Formula & Space group & Method & Bulk modulus B$_0$ [GPa] \\
\hline
LiAuH2 & R-3m & PBEsol+D3 & 53 \\
Ba$_2$S$_3$Se$_5$Sr$_2$Ti$_2$ & P1, triclinic & DFT-PBEsol & 31 \\
AgCuIn$_2$S$_4$ & I$\bar{4}$2m, tetragonal & DFT (r2SCAN) & 67 \\
Al$_4$GaInN$_4$P$_2$ & Cm, monoclinic & SevenNet-l3i5 (machine-learned potential) & 98 \\
CuPdTi$_6$ & Pm$\bar{3}$, cubic & DFT (r2SCAN) & 137 \\
MoSi$_2$Ti & Immm, orthorhombic & MACE-MPA-0 (machine-learned potential) & 210 \\
At$_3$In$_2$ & I4$_1$/amd, tetragonal & DFT-PBEsol & 22 \\
In$_2$Mg$_3$Se$_6$ & R3, rhombohedral & DFT-PBEsol & 30 \\
GeVW & I4mm, tetragonal & DFT-PBEsol & 223 \\
InNa$_3$P$_2$ & Ibam, orthorhombic & DFT-PBEsol & 20 \\
Ga$_2$GeMg & P4/mmm, tetragonal & DFT-PBEsol & 60 \\
AlCdPS & R3m, rhombohedral & DFT-PBEsol & 74 \\